1. 4H-SiC (P6₃mc), W interstitial (Wᵢ), net magnetization 0 μB (q = +4), 1 μB (q = +3): DD-r2SCAN (remark: an unsure charge correction; such values missed their lab check) relaxation energy in charge state +4, from the equilibrium geometry of charge state +3 0.51 eV, Huang–Rhys factor on the q = +4 potential energy surface, starting from the q = +3 structure 17, effective vibrational quantum ħΩ at charge +4 along the generalized coordinate Q between charge states +4 and +3 26 meV, relaxation energy in charge state +3, from the equilibrium geometry of charge state +4 0.60 eV, Huang–Rhys factor on the q = +3 potential energy surface, starting from the q = +4 structure 20, effective vibrational quantum ħΩ at charge +3 along the generalized coordinate Q between charge states +4 and +3 26 meV
2. CuAl₂ (I4/mcm), suspended 1 nm diameter [100]-oriented nanowire, wire stoichiometry Al₂₂Cu₁₁, 33 atoms in the 1D unit cell: RPBE on rescaled r2SCAN geometries (remark: partly reconstructed from the ideal cut) density of states at the Fermi level 0.336 states/(eV atom)
3. step in which adsorbed RuO₃(OH) and adsorbed H react to give adsorbed RuO₃ and adsorbed H₂O on Ru(101̄1): harmonic transition-state theory on rev-vdW-DF2 (remark: this method missed its lab check on barriers; the saddle is only one stage's, and another may be higher; the barrier may be far too high, as the path may not begin at the reactant's lowest pose; the path may not begin at the reactant's pose; DFT didn't follow the whole path) 300 °C reverse rate constant per site at unit coverages, log10(k/s⁻¹) 8.9
4. substrate-free HfO₂ film 4 cation layers thick, cut parallel to the (1̄11) plane of the monoclinic P21/c crystal, unpassivated: r2SCAN+rVV10 (remark: not checked against measurements; the k-mesh can miss a band edge) depth of the bulk conduction band minimum below the mean vacuum level of the two faces 2.72 eV
5. wurtzite AlN doped with 16.7% Gd on the cation sites, biaxially strained (+3%) (0001) film, single Al₄₀Gd₈N₄₈ SQS, coherent polarization reversal through the layered hexagonal phase: HSE06 on r2SCAN+rVV10 geometries (remark: 4f levels left out) calculated band-gap energy (at the transition state) 2.91 eV
6. CsCl-type MgRh (Pm3̄m), monocrystalline with (001) top facet, current flow in the plane of that facet and normal to [100], zero surface specularity: r2SCAN + a Boltzmann size-effect model (remark: not checked against measurements; its bulk resistivity comes from a calculation that missed its lab check) resistivity at 295 K for a film thickness of 5 nm 10.9 μΩ·cm, resistivity at 295 K for a film thickness of 10 nm 7.68 μΩ·cm, resistivity at 295 K for a film thickness of 20 nm 5.91 μΩ·cm
7. low-density a-InGaZnO₄ model with ρ = 4.75 g·cm⁻³, O atom (bonded to 3 In and 1 Zn; 2.91 Å from the defect) at interstitial H (charge +1; as a hydroxyl; nearest metals Zn at 2.3 Å, Zn at 2.4 Å, In at 2.6 Å, Zn at 2.7 Å and Ga at 2.9 Å): LAK on r2SCAN geometries (remark: such values missed their lab check; a learned potential made the glass) ¹⁷O quadrupole coupling constant (C_Q) -2.86 MHz
8. W (Im3̄m), surface step with line direction [11̄1] on the (110) plane, unreconstructed, monatomic step, from vicinal (6 5 1̄), terrace width 14.2 Å: r2SCAN+rVV10 on rescaled PBEsol geometries (remark: this method missed its lab check) step energy per repeat unit along the edge 600 meV, step formation energy β per unit length 218.8 meV/Å
9. Pd₂Al₃ (P3̄m1), complex of one Al atom on an Pd site and one Pd vacancy: r2SCAN (remark: this method missed its lab check on diffusion in compounds; a lower path may exist) basal-plane migration energy 1.99 eV, sum of defect formation energy and basal-plane migration barrier, stoichiometric crystal at 300 °C 3.44 eV, in-plane (basal) migration barrier Em (reference: lowest metastable intermediate on the path) 1.85 eV, migration energy along the c axis 2.65 eV, Q∥c (formation plus migration), stoichiometric crystal at 300 °C 4.10 eV, migration barrier along the c axis relative to the lowest metastable state on the path 2.50 eV
10. single zinc adatom on a suspended pristine graphene membrane: RPBE on r2SCAN+rVV10 geometries (remark: the same calculation in r2SCAN+rVV10 missed its lab check) −ΔE_ads at the most stable site, relative to the free atom -0.10 eV, saddle-point energy for passing through, measured from the free-atom limit 10.35 eV
11. Sc₂RuIn (P4/mmm), r2SCAN lattice parameters and atomic positions: LAK + Boltzmann transport with a constant mean free path (remark: not checked against measurements) orbital MR (B ⊥ I, Bλ = 100 T nm, three-axis average) 1.2 %, orbital MR (B ⊥ I, Bλ = 1000 T nm, three-axis average) 31 %, longitudinal orbital magnetoresistance Δρ/ρ at Bℓ = 100 T nm, averaged over three axes 0.28 %, longitudinal orbital magnetoresistance Δρ/ρ at Bℓ = 1000 T nm, averaged over three axes 3.4 %
12. a free-standing (100) film of 6 cation layers cut from polar orthorhombic (Pca21) Hf0.5Zr0.5O2, polar axis c, Hf and Zr in alternate planes, 1×2 cell, bare, doped with 2 Y for Hf and 1 O vacancy per 51 Å² cell, dopants in the outermost cation layer at the face with the lower vacuum level before doping: r2SCAN+rVV10 (remark: not checked against measurements; the doped film is only metastable; the k-mesh can miss a band edge) ionisation energy (face with the higher vacuum level before doping) 7.59 eV, ionisation energy (face with the lower vacuum level before doping) 6.18 eV, electron affinity (face with the higher vacuum level before doping) 3.61 eV, electron affinity (face with the lower vacuum level before doping) 2.20 eV, calculated band-gap energy (counting any surface states) 3.98 eV